{"compound": "wurtzite gallium nitride", "space_group": "No. 186", "system": "Mn-Li pair (Mn_Ga–Liᵢ), charge 0, spin 5/2, about Cs symmetry, nucleus: Ga with 4 N at 1.90 to 2.02 Å and 1 Li at 2.33 Å, 3.42 Å from the atom with the most spin, mean of 2 alike", "method": "PBEsol on HSE06 geometries", "quadrupole coupling eQVzz/h of ⁶⁹Ga [MHz]": 23.6, "net spin on the atom (in its Voronoi cell) [electrons]": 0.012}